Computed values

AuCaPtY in Amm2
functional: r2SCAN
reflectance (450 nm): 46 %
reflectance (550 nm): 44 %
reflectance (633 nm): 44 %
reflectance (650 nm): 48 %

orthorhombic Ca2Si in Pnma
functional: r2SCAN
hole mass (along a): 0.23 m_e
hole mass (along c): 1.8 m_e
hole mass (along b): 2.0 m_e

PtSe6Ta2 in C2/m
functional: r²SCAN+rVV10
resistivity times mean free path along worst axis: 214 ×10⁻¹⁶ Ω m²

Cu3NbNi4O12 in Im-3
functional: r²SCAN+U
formation energy: -1.10 eV/atom

C3Nb2Sb3Ti4 in C2/c
functional: r2SCAN
mean Bader charge (Ti): 1.50 e
mean Bader charge (Nb): 1.33 e
mean Bader charge (C): -2.00 e
mean Bader charge (Sb): -0.89 e

BeRuTa in P-62m
functional: r2SCAN
interband ε2 (3 eV): 25
interband ε2 (5 eV): 14

CoNi3Si2 in Ibam
functional: r2SCAN
resistivity times mean free path along worst axis: 15.8 ×10⁻¹⁶ Ω m²

Co2Ta2Zn in P4/mbm
functional: r2SCAN
mean Bader charge (Ta): 1.13 e
mean Bader charge (Co): -1.07 e
mean Bader charge (Zn): -0.13 e

CuC10N2H6I4Br2 in P-1
functional: r²SCAN+rVV10
site moments (Cu): 0.53 μB
site moments (N): 0.05 μB
site moments (Br): 0.10 μB

BiHMgRa in P3m1
functional: r²SCAN+rVV10 shifted to the HSE06 gap
calculated onset above band gap: 0.17 eV
onset of direct absorption at 10 per μm: 2.37 eV
direct absorption at 589 nm: 0.00 per μm
efficiency of an ideal solar cell 0.5 μm thick by direct absorption: 17.2 %

Na2HoYS4 in P2/m
functional: r2SCAN
formation energy: -2.15 eV/atom

Sc9GaAl2 in P4/mmm
functional: r2SCAN
nearest neighbours (Sc–Ga): 3.11 Å
nearest neighbours (Sc–Sc): 3.11 Å
nearest neighbours (Sc–Al): 3.13 Å

Cs4UBr7 in C2/m
functional: r²SCAN+U
electrons per atom (filled shells, Cs 5p): 6.0
band centre from the valence band top (filled shells, Cs 5p): -8.59 eV
electrons per atom (filled shells, U 6d): 1.8
electrons per atom (filled shells, U 5f): 3.2
band centre from the valence band top (filled shells, U 5f): -0.15 eV
electrons per atom (filled shells, Br 4p): 5.6

Mg2Ti in P-3m1
functional: r2SCAN
unscreened plasma energy of free electrons: 3.51 eV
least unscreened plasma energy over polarisations: 1.24 eV
lowest plasmon: 12.93 eV
plasmonic quality −ε1/ε2 at 633 nm: 1.2
sunlight absorbed by an opaque piece: 26 %
daylight through a 10 nm film: 19 %

Cs3RbAg2F9 in P-3m1
functional: r2SCAN
mean Bader charge (Cs): 0.92 e
mean Bader charge (Rb): 0.90 e
mean Bader charge (Ag): 1.39 e
mean Bader charge (F): -0.72 e

BaSn2Sr3 in Pmc21
functional: r²SCAN+SOC
r2SCAN gap with the coupling: 0.43 eV

Na4S4V in I-42m
functional: r²SCAN+rVV10 shifted to the HSE06 gap
calculated onset above band gap: 0.83 eV
onset of direct absorption at 10 per μm: 2.95 eV
direct absorption at 589 nm: 0.00 per μm
efficiency of an ideal solar cell 0.5 μm thick by direct absorption: 5.4 %

GdUH2I4 in P-6m2, 155Gd Mössbauer spectrum
functional: r²SCAN+rVV10
isomer shift against a source in SmPd3 (Gd): 0.64 mm/s
quadrupole coupling (Gd): 2.66 mm/s
field gradient Vzz (Gd): 6.05 ×10²¹ V/m²
field gradient's asymmetry (Gd): 0.01

InIrMg2O6 in R3
functional: HSE06
calculated band gap: 1.52 eV

IrV5W2 in I4/mmm
functional: r2SCAN
nearest neighbours (V–Ir): 2.62 Å
nearest neighbours (V–V): 2.62 Å
nearest neighbours (V–W): 2.62 Å

CsCl-type thallium(I) chloride
functional: r²SCAN+rVV10
mean Bader charge (Tl): 0.73 e
mean Bader charge (Cl): -0.73 e

Al3Nb2Rh in P63/mmc
functional: r2SCAN
unscreened plasma energy of free electrons: 3.30 eV
least unscreened plasma energy over polarisations: 2.93 eV
lowest plasmon: 19.95 eV
sunlight absorbed by an opaque piece: 42 %
daylight through a 10 nm film: 23 %
width of hyperbolic range: 0.00 eV

La4CuMn3O12 in P-1
functional: r²SCAN+U
plasma frequency: 1.04 eV
rms Fermi velocity: 2.61 ×10⁵ m/s
resistivity times mean free path: 127 ×10⁻¹⁶ Ω m²
lowest plasma frequency: 0.55 eV
highest plasma frequency: 1.42 eV
resistivity times mean free path along best axis: 74.4 ×10⁻¹⁶ Ω m²

BrCeH in R-3m
functional: r²SCAN+rVV10
states at the Fermi level per eV per atom of its element (Ce 5d): 0.11
states at the Fermi level per eV per atom of its element (Ce 4f): 0.76
states at the Fermi level per eV per atom of its element (H 1s): 0.001
states at the Fermi level per eV per atom of its element (Br 4p): 0.006